Crystal & Symmetry & Case & Theory & Remark & Result \\
\hline
free-standing Hf0.5Zr0.5O2 slab (parent phase: monoclinic P21/c, orientation: (-111), cation layers: 6) & - & Hf and Zr in alternate planes, bare, doped with 2 La for Hf and 1 O vacancy per 44 Å² cell, dopants in the outermost cation layer & r2SCAN+rVV10 & not checked against measurements; the k-mesh can miss a band edge & ionisation energy (face near the dopants) 5.23 eV; ionisation energy (far face) 6.84 eV; electron affinity (face near the dopants) 1.40 eV; electron affinity (far face) 3.00 eV; calculated band gap (counting any surface states) 3.83 eV \\
H2O on the bare (0001) facet of hexagonal La2O3 & - & not dissociated, surface concentration 0.83E14 cm-2 & HSE06-D3//r2SCAN+rVV10 & - & adsorption energy (negative if bound) -0.70 eV \\
hexagonal Si2V & P6222, no. 180 & randomly placed V atoms on Si sites, 12.2 defects per 100 lattice sites, i.e. 18% of the Si sublattice, static lattice, directionally averaged & LDA + Kubo-Greenwood on PBEsol geometries & not checked against measurements; the host has few or slow carriers, so it may be off severalfold & residual resistivity 200 μΩ cm; residual resistivity per defect concentration 16 μΩ cm per % of sites \\
H2* + Cl* → HCl* + H* on Ru(0001) predosed to 6.9 Cl per nm² & - & periodic surface cell of 1.02 square nanometres & r2SCAN+rVV10//rev-vdW-DF2 & the same calculation in rev-vdW-DF2 missed its lab check on clean surfaces' barriers; it binds differently on the clean surface; the clean surface's value is doubtful & energy of the transition state less that on the clean surface, both relative to the gas 1.22 eV \\